Simulation summary

| compound | space group | case | theory | remark | result |
|---|---|---|---|---|---|
| α-gallium nitride | - | F_i-V_Ga complex, total magnetization (μB): 2 for q = 0, 1 for q = -1 | DFT (r2SCAN) | the same atoms are lower as another defect; the spin is unsure | mass-weighted structural difference ΔQ = (Σ mi ΔR_i²)^½ between charge states 0 and -1 1.36 amu^½ Å; largest single-atom relaxation between charge states 0 and -1 0.14 angstrom |
| niobium phosphide | I41md, No. 109 | freestanding 1.09-nm-thick (112)-oriented thin film, thickness: 10 atomic layers, non-equivalent faces, top termination: Nb, top-side adsorbate: N (ordered, 3.4 atoms/nm²), T = 300 K, J ∥ [1-10] | DFT (r2SCAN) | not checked against measurements; magnetic here, unlike the bulk, perhaps spuriously; functionals differ widely on its moments | ballistic conductance per unit width G/W 2.07 G₀/nm; ballistic Landauer conductance per cross-sectional area G/A 0.146 ×10¹⁵ S/m²; ballistic G/A as a fraction of the bulk value 2.21; σ/σ_bulk (same constant τ) 0.687; relative contribution of the majority spin channel to the total ballistic conductance 54 %; fraction of the adsorbate-free film's ballistic conductance along the same lattice direction 0.847 |
| amorphous HfO2 with 6.7 F per nm² | - | B atom (bonded to 3 F, and to O of the surface) of intact adsorbed BF3, coverage 0.84 per nm² | HSE06 ΔSCF on r2SCAN+rVV10 geometries | its lab check passed, but had no case like this; one small patch, and a learned potential made the glass; the surface is metastable, as it has a lower form | BE(B 1s) relative to E_vac of the surface prior to adsorption (single-line experimental calibration) 199.75 eV |
| a-InGaZnO (In:Ga:Zn = 1:4:1) | - | O atom (bonded to 3 Ga and 1 Zn; to 2 Ga and 1 Zn without the defect; 3.21 Å from the defect) at interstitial H (charge +1; as a hydroxyl; nearest metals Ga at 2.3 Å, Ga at 2.4 Å, Ga at 2.7 Å, Ga at 3.0 Å and Ga at 3.0 Å) | HSE06 on r2SCAN geometries | such values missed their lab check; a learned potential made the glass | oxygen-17 quadrupolar coupling C_Q -3.58 MHz |
| 4H-silicon carbide | - | V_C-N_C complex, hk configuration on C sites, total magnetic moment 1 μ_B for q = 0 and 0 μ_B for q = -1 | HISS | such values missed their lab check | vertical photoluminescence energy for electron capture at charge 0 0.66 eV; vertical optical ionization energy, electron to the conduction band, initial charge state -1 1.80 eV; vertical luminescence energy for valence-band hole capture, initial defect charge -1 1.89 eV; vertical optical ionization energy, hole to the valence band, initial charge state 0 3.02 eV |
| amorphous In-Ga oxide (In:Ga = 1:1) | - | O atom (bonded to 2 In and 1 Ga; 3.56 Å from the defect) at an O vacancy (charge +2; the missing O was bonded to 4 In; nearest metals In at 2.1 Å, In at 2.2 Å, In at 2.2 Å, In at 2.2 Å and Ga at 3.4 Å) | HSE06 on r2SCAN geometries | such values missed their lab check; a learned potential made the glass | oxygen-17 quadrupolar coupling C_Q 6.48 MHz |
| non-crystalline Ga2O3 | - | O atom (bonded to 3 Ga at 1.79 to 1.95 Å), pristine structure from quench run 8 | HSE06 on r2SCAN geometries | such values missed their lab check; a learned potential made the glass | oxygen-17 quadrupolar coupling C_Q 5.28 MHz |
| hydroxylated α-cristobalite SiO2(101) (single silanols, 4.9 OH/nm²) | - | band of the bend of OH bonded to Ta (mixed with the torsion of OH bonded to Ta; Ta-O stretch of OH bonded to Ta; the highest in wavenumber of 3 such; one mode per cell) at the reacting site before the step Ta-O-H* + HfCl4 → Ta-O-HfCl3* + HCl (earlier: TaCl5 binds at O-H and loses Cl as HCl, then H2O replaces the grafted group's Cl with OH, releasing HCl (four times)), 1.6 nm² supercell | r2SCAN+rVV10 | not checked against measurements | out-of-plane IR intensity per cell 0.4 km/mol |
| polar orthorhombic (Pca21) Hf0.5Zr0.5O2 with Sn on 6.25% of the cation sites | - | (111) film at 0% biaxial strain, one quasi-random Hf15Zr15Sn2O64 cell, lowest unconstrained path found for polarization reversal in 32 formula units | DFT (LDA) | not checked against measurements | barrier height for polarization switching 50.7 meV per formula unit |
| cation-anion co-doped m-HfO2 (P21/c), Sc on 6.25% of cation sites, H on 3.12% of anion sites | - | cell and ions relaxed to zero stress, single Hf30Sc2O62H2 SQS cell | DFT (LDA) | - | direction-averaged clamped-strain static permittivity 17.0; lowest principal clamped static permittivity ε^S 14.2; intermediate principal low-frequency dielectric constant at constant strain, ionic plus electronic 17.7; ε_max^S (static, largest principal value) 19.2 |
| one Y atom on substrate-free graphene with a V6 hole (one C6 ring removed) and one F attached to each of its 6 rim atoms | - | - | r2SCAN+rVV10 | this method missed its lab check | energy at the penetration transition state, referenced to the free atom -2.05 eV; transition-state energy for passing through the sheet, relative to bulk Y 2.28 eV; energy of the penetration transition state referenced to the adatom on the pristine sheet -0.30 eV |
| reaction Sc(acac)3* → Sc(CH3C(O)CHC(CH2)O)(acac)2* + H* on Al/Sc-terminated Al3Sc(111) precovered with 6.9 H per nm² | - | 2.03 nm² cell, acac: acetylacetonate | r2SCAN+rVV10//rev-vdW-DF2 | the same calculation in rev-vdW-DF2 missed its lab check on clean surfaces' barriers; the search may have missed a lower arrangement of the layer | reaction barrier measured from the adsorbed reactant 1.00 eV; coverage-induced shift of the transition-state energy from its clean-surface value, both relative to the gas phase 1.11 eV |
| HZO | Pc, No. 7 | W_Hf-Al_Zr complex, polar orthorhombic phase, Hf and Zr in alternate (001) planes, charge -2, spin 3/2, about C1 symmetry, nucleus: Zr with 7 O at 2.05 to 2.24 Å, 3.42 Å from the atom with the most spin | hybrid DFT (HSE06) | hardly checked against measurements for such a metal; the isotropic part is numerically unsure by about 3 MHz; the isotropic part lacks core polarization | ⁹¹Zr hyperfine interaction tensor eigenvalue closest to zero -5.10 MHz; A(⁹¹Zr) principal value (middle in magnitude) -5.74 MHz; ⁹¹Zr principal hyperfine coupling constant of largest magnitude -6.20 MHz |
| I-substituted CdTe (F-43m, 3.12% I occupancy on the Te site, 4.5×10²⁰ cm⁻³) | - | without spin-orbit coupling, r2SCAN+rVV10 cell size and shape kept as before doping, periodically spaced neutral dopants | DFT (r2SCAN) | the same calculation in HSE06 missed its lab check | calculated doping-induced change in the separation of the host-like conduction and valence band edges 0.003 eV |
| cobalt impurity at the CSL Σ3 (112)[1-10] symmetric tilt boundary in face-centred cubic rhodium | - | 0.71 nm² per solute atom | DFT (PBEsol) | the same calculation in r2SCAN missed its lab check | segregation energy at the preferred site with respect to the substitutional position in bulk Rh (negative = exothermic) -0.16 eV |
| the aqueous cleavage of the Sn-O bond of SnF3-OSn(OH)3 (a cluster model of SnO2) by H3PO4 | - | 3 further explicit waters, etchant at 1 mol/L, a path on which the metal first binds the new group | r2SCAN-D4/SMD//B3LYP-D4 | this method missed its lab check; the change with temperature is unreliable; rough, as its top isn't a saddle; the metal has fewer neighbors than in many solids, so may react far more easily than its film; the metal may hold too few waters; ωB97M-V's barriers on metals are below measured ones; forms with a further bridge, which can be much lower, were left out | decadic logarithm of the Eyring–Polanyi rate per bond in s⁻¹ at 80 °C with etchant at 1 mol dm⁻³ 2.5; decadic logarithm of the Eyring–Polanyi rate per bond in s⁻¹ at 160 °C with etchant at 1 mol dm⁻³ 4.3 |